Computed values

Formula, Symmetry, Case, Functional, Result
H3AlO3, "P2_12_12_1, orthorhombic", ε_biax = -2% in the (001) plane, GGA-PBE, longest distance from H to its first shell of neighbours 1.006 Å; strain normal to the (001) plane 0.382 %
MgHgH3F, Amm2, at 8 GPa, GGA-PBEsol, longest distance from H to its first shell of neighbours 2.032 Å; change in volume -13.32 %
MgNaHBr2, "Pmmm, orthorhombic", -, GGA-PBEsol, longest distance from H to its first shell of neighbours 1.855 Å
TiFeH2, Cmmm, -1.6% biaxial strain in the (001) plane, GGA-PBE, longest distance from H to its first shell of neighbours 1.955 Å; strain normal to the (001) plane 1.334 %